- interstitial O in amorphous InGaZnO4 (cooled at 270 K/ps), at a site where it rests at charge 0 as a peroxide ion, with O bonded to Zn at 1.94 Å, Zn at 1.98 Å, and O bonded to Zn at 1.93 Å, In at 2.15 Å: DD-PBE0 (remark: a learned potential made the glass; not checked against measurements, and a related check on crystals missed; a single hole may be bound too weakly; one site in one model) effective electron correlation energy (U) -0.06 eV